Computed values

Lu5Ni2Sb (space group I4/mcm, tetragonal) by r²SCAN → volume 22 Å³/atom
RbSc3Te4 (space group P6_3/mmc, hexagonal) by HSE06 with spin-orbit coupling → Δk_W of the Weyl points nearest E_F (HSE06) 0.00 Å⁻¹, log10 of the conduction electron concentration in cm⁻³ at 300 K (HSE06) 20.94
CaCd3O4 (201) (space group Cmmm, orthorhombic) by r²SCAN → ionization potential (IP) 4.6 eV
Ag2BeSiSe4 (space group I-4) by HSE06 → static dielectric constant ε_0 9
Ni34Ti3O40 (space group I4/mmm, tetragonal) by r2SCAN+U (remark: without scattering by spins) → average lattice thermal conductivity of the isotopically pure crystal at 300 K (BTE, r2SCAN+U) 15.70 W/m-K
RbPd5Sb3 (space group Cmcm, orthorhombic) by r²SCAN → room-temperature resistivity 47 micro-ohm cm
Al2TeS2 (space group I4_1md, tetragonal) by r²SCAN → lattice thermal conductivity along the most conductive direction at 300 K (BTE, r2SCAN) 5.36 W/m-K
InV2O5 (space group C2/c, monoclinic) by r²SCAN → mass per unit volume 5.55 g/cc, energy above the convex hull of competing phases 46 meV per atom, cohesive energy of the solid 5.61 eV/atom
TiV2GaC2 (space group P6_3/mmc, hexagonal) by r²SCAN → magnetic moment per atom 0.0 μB/atom
Y3P2Se (space group P-3m1, trigonal) by phonons alone in r2SCAN, at 300 K → electron λ_mfp (300 K, r2SCAN, any SOC correction applied) 17.2 nm, electron-phonon resistivity ρ_e-ph at T = 300 K 15.97 micro-ohm cm
NdTmTe3 (space group Pnma, orthorhombic) by HSE06 (remark: 4f levels left out) → theoretical smallest valence-to-conduction band separation at the same k-point 0.50 eV
La2O (space group P4/mmm, tetragonal) by r2SCAN+rVV10 → volume 23 Å³/atom
Ti6Al2C (space group P-3m1), (0001) surface by r²SCAN → γ_surf 2.0 J m⁻²
Mg2ZnTe3 (space group Cmc2_1, orthorhombic), temperature: 300 by r²SCAN → lattice thermal conductivity along the most conductive direction at 300 K (BTE, r2SCAN) 10.84 W/m-K, lattice contribution to the thermal conductivity at 300 K (directional average, single isotope per element, r2SCAN + BTE) 10.07 W/m-K, 4ph scattering rate Γ_4ph normalised by the total rate for heat-carrying modes at 300 K (BTE with r2SCAN force constants) 16.8 %, Λ_50 at 300 K (phonon BTE, r2SCAN) 193.2 nm, κ_L along a at 300 K (BTE, r2SCAN) 8.81 W/m-K, κ_ph(300 K) parallel to b from the Peierls–Boltzmann equation at the r²SCAN level 9.61 W/m-K
Hg3SeS2 (space group Cc) by r²SCAN → formation energy per atom -0.2 eV/atom
Hf3Nb2Ga3 (space group P6_3/mcm, hexagonal) by r²SCAN → plasma frequency anisotropy ω_p,mid/ω_p,max along the principal axes 0.71, fraction of incident solar radiation absorbed by a flat surface 45 %, visible light transmittance of a film 200 nm thick 0.00 %, plasmonic quality factor −ε_1/ε_2 at 555 nm 0.00, optical reflectivity at a wavelength of 555 nm 55 %, ΔR between polarizations at 555 nm 3 points